rev-vdW-DF2 gives CH3O adsorbed on Ir(211) precovered with 1.6 (Cp) per nm² (1.82 nm² cell) (remark: this method missed its lab check on clean surfaces) a reaction energy to form it from the gases CH4, H2O and H2 of 0.39 eV. optB88-vdW//rev-vdW-DF2 gives HCO on (CH3)3CN-precovered Mo(321) (3.0 (CH3)3CN/nm²) (1.67 nm² cell) (remark: the same calculation in rev-vdW-DF2 missed its lab check on clean surfaces; the layer has a lower arrangement that the search missed; the search may have missed a lower arrangement of the layer) a reaction energy to form it from the gases CH4, H2O and H2 of 0.35 eV. r2SCAN+rVV10//rev-vdW-DF2 gives CH3CH(CH3)NC(C)NCH(CH3)CH3/CoSi2(110) with mixed Co/Si termination (remark: the same calculation in rev-vdW-DF2 missed its lab check) a reaction energy to form it from the gases CH4, NH3 and H2 of 6.85 eV. RPBE//rev-vdW-DF2 gives the Al(N(CH3)2)Cl adsorbate on the Ni2Al3(10-11) slab with a terminating Al layer (remark: the same calculation in rev-vdW-DF2 missed its lab check) an E_f [Al(s)/CH4(g)/NH3(g)/HCl(g)/H2(g) references] of -0.03 eV. HSE06 predicts that interstitial O in amorphous InGaZnO4 of low density (5.53 g/cm³) (at a site where it rests at charge 0 as a peroxide ion, with O bonded to Ga at 1.87 Å, Zn at 1.95 Å, and O bonded to Zn at 1.96 Å, Zn at 2.19 Å, Fermi level at the conduction band minimum, against ½O2) (remark: a learned potential made the glass; not checked against measurements, and a related check on crystals missed; a single hole may be bound too weakly; one site in one model) has a defect formation energy E^f[X^q] for q = -1 of -0.39 eV. RPBE//rev-vdW-DF2 predicts that Cu(CH3N(CH3)CH2C(CH3)O) adsorbed on Al/Cu-terminated η2-CuAl(001) (axes b < c < a) (remark: the same calculation in rev-vdW-DF2 missed its lab check) has an E_f [Cu(s)/CH4(g)/H2O(g)/NH3(g)/H2(g) references] of 5.55 eV. HSE06 predicts that Al replacing Ga near the interface of an amorphous Al2O3 layer on amorphous InGaZnO4 (2.2 Å into the amorphous InGaZnO4 from interface 1, at a site bonded to 5 O, Fermi level at the VBM of amorphous InGaZnO4, against fcc Al and α-Ga) (remark: one site in one model; includes a wider rearrangement of the stack; a hybrid's energy for a metal is a doubtful reference; not checked against measurements) has an E^f (q = +2) of -5.65 eV and an E^f (q = +1) of -3.77 eV. r2SCAN gives near-interface C_Si in SiO2/4H-SiC (polar faces) (2.3 Å into the amorphous SiO2 from interface 2, the C face, (000-1), of 4H-SiC against SiO2, at a site bonded to 4 O, Fermi level at the VBM of 4H-SiC, against graphite and Si) (remark: one site in one model; includes a wider rearrangement of the stack; not checked against measurements) an E^f (q = 0) of 7.60 eV. HISS gives W replacing In near the interface of an amorphous HfO2 layer on amorphous In3GaZn2O8 (0.7 Å into the amorphous In3GaZn2O8 from interface 2, at a site bonded to 6 O, Fermi level at the VBM of amorphous In3GaZn2O8, against bcc W and tetragonal In) (remark: one site in one model; a hybrid's energy for a metal is a doubtful reference; not checked against measurements) an E^f (q = +1) of -3.05 eV. optB88-vdW//rev-vdW-DF2 gives atomic H adsorbed on Al/Ni-terminated NiAl(110) precovered with 2.4 dmap per nm² (1.64 nm² cell, dmap: 1-dimethylamino-2-propoxide) (remark: the same calculation in rev-vdW-DF2 missed its lab check on clean surfaces; the layer rearranges into a lower form than its reference) a formation energy referenced to gas-phase H2 of -0.30 eV. rev-vdW-DF2 predicts that atomic Ir adsorbed on Al/Ir-terminated IrAl(110) precovered with 15.6 Al per nm² (1.02 nm² cell) (remark: this method missed its lab check on clean surfaces) has a formation energy, Ir(s) reference of 0.08 eV and a change in adsorption energy relative to the clean surface (positive = weaker binding) of -1.63 eV. HSE06 (relaxed in HSE06) predicts that Cl on O's site in amorphous In-Zn oxide (In:Zn = 1:5) (at an O site originally bonded to In at 2.04 Å, In at 2.08 Å, In at 2.13 Å, Fermi level at the conduction band minimum, against ½Cl2 and ½O2) (remark: a learned potential made the glass; not checked against measurements; one site in one model) has a defect formation energy E^f[X^q] for q = +1 of 1.01 eV. optB88-vdW//rev-vdW-DF2 gives cyclo[C(CH3)(O)CHCHCHCH] adsorbed on Rh(100) (remark: the same calculation in rev-vdW-DF2 missed its lab check) a reaction energy to form it from the gases CH4, H2O and H2 of 4.56 eV.